[DFT (PBEsol)] C interstitial at the (111) twin boundary of MnP-type NiSi, solute concentration per unit boundary area: 0.88 nm⁻² (remark: not checked against measurements): segregation energy from the same sort of site in bulk NiSi (negative if bound) at the most stable site = -1.77 eV